Calculated properties

Task: estimate the ωB97M-V/SMD//B3LYP-D4 result for the second intermediate in the aqueous cleavage of the Si-N bond of SiF-NH at a corner of the cage Si4(NH)6, whose other corners bear H (a cluster model of silicon nitride) by HF (3 further explicit waters, etchant at 1 mol/L, associative path; at this point: adduct).
Answer: Si(central)–N(leaving) Wiberg index 0.37, q_IAO(central Si) 1.86 e and charge of the departing N atom in the intrinsic atomic orbital basis -0.96 e

Q: What does ωB97M-V/SMD//B3LYP-D4 give for the transition state in the aqueous cleavage of the Si-N bond of Si(CH3)3-NHSiH3 (a cluster model of SiCN) by F⁻ (3 further explicit waters, etchant at 1 mol/L, direct path with no adduct; at this point: Si-F forms, Si-N breaks and H transfer)?
A: The Si(central)–N(leaving) Wiberg index is 0.44, the q_IAO(central Si) is 1.52 e, the charge of the departing N atom in the intrinsic atomic orbital basis is -1.05 e and the Wiberg bond index of the forming Si–F bond is 0.35.

Task: estimate the ωB97M-V/SMD//B3LYP-D4 result for the fourth transition state in the aqueous cleavage of the Si-N bond of Si(OSiH3)2(NH2)-NHSiH3 (a cluster model of silicon oxynitride) by F⁻ (3 further explicit waters, etchant at 1 mol/L, associative path; at this point: H transfer).
Answer: Si(central)–N(leaving) Wiberg index 0.52, q_IAO(central Si) 1.79 e and charge of the departing N atom in the intrinsic atomic orbital basis -1.03 e

Q: What does ωB97M-V/SMD//B3LYP-D4 give for the fifth transition state in the aqueous cleavage of the Si-N bond of Si(NH2)3-NH2 (a cluster model of silicon nitride) by HF with acetic acid (3 further explicit waters, etchant at 1 mol/L, its parts already together, associative path; at this point: H transfer)?
A: The Si(central)–N(leaving) Wiberg index is 0.45, the q_IAO(central Si) is 1.77 e and the charge of the departing N atom in the intrinsic atomic orbital basis is -0.75 e.